{"formula": "LaRuIrB2", "sg": "I-4m2", "xc": "r2SCAN", "minimum iridium–boron bond distance d_min [Å]": 2.12, "minimum ruthenium–boron bond distance d_min [Å]": 2.12, "minimum lanthanum–ruthenium bond distance d_min [Å]": 3.21}
{"formula": "triclinic Li2SrZrCl8", "sg": "#2", "xc": "r2SCAN+rVV10 shifted to the HSE06 gap", "photon energy at which the direct absorption coefficient reaches 1 μm⁻¹ [eV]": 4.65, "theoretical onset–gap separation (E_onset − E_gap) [eV]": 0.24, "photon energy at which the direct absorption coefficient reaches 10 μm⁻¹ [eV]": 5.00, "direct contribution to the absorption coefficient at 589 nm [per μm]": 0.00, "photovoltaic efficiency limit of a 0.5 μm film from direct optical transitions [%]": 0.0}
{"formula": "triclinic C12H12F4O8Zn", "sg": "#2", "xc": "r2SCAN+rVV10", "modulus of rigidity (G) [GPa]": 9.8, "Young modulus [GPa]": 24.6, "Poisson ratio": 0.26, "density [g/cc]": 2.00, "bulk modulus [GPa]": 14.9, "universal anisotropy factor A_U": 3.7}
{"formula": "Co3VSe4", "sg": "R3m", "xc": "r2SCAN", "atomic volume [Å³ per atom]": 21}
{"formula": "CrTa6C3S6", "sg": "C2/m", "xc": "r2SCAN", "centre of gravity of the occupied S 3p states with respect to the Fermi energy [eV]": -4.49}
{"formula": "monoclinic Ba2Sr3LaTe6", "sg": "#12", "xc": "r2SCAN+rVV10", "electric field gradient V_zz at Ba [×10²¹ V/m²]": -0.83, "quadrupole asymmetry parameter for barium": 0.41, "abs(C_Q) for Ba [MHz]": 4.75, "maximum barium nuclear quadrupole resonance (NQR) frequency [MHz]": 2.44, "electric field gradient V_zz at La [×10²¹ V/m²]": -0.86, "quadrupole asymmetry parameter for lanthanum": 0.30}
{"formula": "orthorhombic SrAg2InSn", "sg": "#44", "xc": "r2SCAN", "number of electrons in occupied 4d states per Ag atom": 9.8, "centre of gravity of the occupied Ag 4d states with respect to the Fermi energy [eV]": -4.92, "number of electrons in occupied 5s states per In atom": 1.4, "centre of gravity of the occupied In 5s states with respect to the Fermi energy [eV]": -5.50, "number of electrons in occupied 5p states per In atom": 2.5, "centre of gravity of the occupied In 5p states with respect to the Fermi energy [eV]": -2.66}
{"formula": "monoclinic C6H16Br2GeP2", "sg": "#15", "xc": "r2SCAN+rVV10", "energy separation between the two highest valence bands [eV]": 0.00}
{"formula": "tetragonal Ru2ZrAl", "sg": "#123", "xc": "r2SCAN", "number of electrons in occupied 4d states per Ru atom": 7.5, "centre of gravity of the occupied Ru 4d states with respect to the Fermi energy [eV]": -2.13, "number of electrons in occupied 4d states per Zr atom": 2.9, "centre of gravity of the occupied Zr 4d states with respect to the Fermi energy [eV]": -2.81, "number of electrons in occupied 3p states per Al atom": 2.1, "centre of gravity of the occupied Al 3p states with respect to the Fermi energy [eV]": -3.01}
{"formula": "orthorhombic Ba3LaS4", "sg": "#65", "xc": "r2SCAN+rVV10", "dip position in the reflection spectrum [nm]": 690, "minimum reflectance of the dip [%]": 4}
{"formula": "hexagonal Sc2MnRu3", "sg": "#194", "xc": "r2SCAN", "ΔE_f [eV per atom]": -0.4}
{"formula": "MgZnV4O10", "sg": "Amm2", "xc": "r2SCAN+U", "bulk elastic modulus [GPa]": 113}
{"formula": "triclinic ZnCoO3", "sg": "#2", "xc": "r2SCAN+U", "electron m* at 14° relative to [1−10] [m0]": 1.7, "effective mass of electrons (16° from the normal to the a–c plane) [m0]": 5.1, "electron mass 11° off the c-axis [m0]": 7.7}
{"formula": "rhombohedral Sc2AsSe", "sg": "#166", "xc": "r2SCAN", "average Sc Bader charge [e]": 1.64, "average As Bader charge [e]": -1.83, "average Se Bader charge [e]": -1.46}
{"formula": "orthorhombic Ba2MnInTe5", "sg": "#36", "xc": "r2SCAN+rVV10", "saturation magnetization [T]": 0.15, "Fermi-level spin polarization [%]": 93}
{"formula": "monoclinic HoYNBr3", "sg": "#12", "xc": "r2SCAN+rVV10 shifted to the HSE06 gap", "long-wavelength limit of the optical refractive index n_∞": 2.07, "high-frequency dielectric constant ε_∞": 4.27, "refractive index at 589 nm": 2.13, "optical anisotropy Δn in the long-wavelength limit": 0.062, "Δn at 589 nm": 0.072, "Abbe number": 23}